Simulation summary

According to G0W0 with the Wannier-Mott model (from r2SCAN), As4Se4 (space group P21/c) (remark: with the binding by the Wannier-Mott model) has a lowest direct excitonic transition energy from G₀W₀ and the Bethe–Salpeter equation of 1.98 eV.

At the G0W0 with the Bethe-Salpeter equation (from r2SCAN) level, ZrMo2O8 (space group Pmn21) shows a lowest direct excitonic transition energy from G₀W₀ and the Bethe–Salpeter equation of 4.16 eV and a calculated excitonic binding energy entering the optical bandgap of 1.42 eV.

According to G0W0 with the Bethe-Salpeter equation (from r2SCAN), Mg4ZnO5 (space group I4/m) has a lowest direct excitonic transition energy from G₀W₀ and the Bethe–Salpeter equation of 6.55 eV and a calculated excitonic binding energy entering the optical bandgap of 0.41 eV.

According to G0W0 with the Bethe-Salpeter equation (from r2SCAN), Ba2HfO4 (space group I4/mmm) has a lowest direct excitonic transition energy from G₀W₀ and the Bethe–Salpeter equation of 5.17 eV and a calculated excitonic binding energy entering the optical bandgap of 0.36 eV.

At the G0W0 with the Bethe-Salpeter equation (from r2SCAN) level, Mg2C3 (space group Pnnm) shows a lowest direct excitonic transition energy from G₀W₀ and the Bethe–Salpeter equation of 3.56 eV and a calculated excitonic binding energy entering the optical bandgap of 0.64 eV.

According to G0W0 with the Bethe-Salpeter equation (from r2SCAN), Ca3SbBO3 (space group P63/mmc) has a lowest direct excitonic transition energy from G₀W₀ and the Bethe–Salpeter equation of 3.42 eV and a calculated excitonic binding energy entering the optical bandgap of 0.45 eV.

According to G0W0 with the Wannier-Mott model (from r2SCAN), ZnBe2Se3 (space group Cc) (remark: with the binding by the Wannier-Mott model) has a lowest direct excitonic transition energy from G₀W₀ and the Bethe–Salpeter equation of 4.30 eV.

At the G0W0 with the Bethe-Salpeter equation (from r2SCAN) level, HfNF (space group P21/c) shows a lowest direct excitonic transition energy from G₀W₀ and the Bethe–Salpeter equation of 4.10 eV and a calculated excitonic binding energy entering the optical bandgap of 0.39 eV.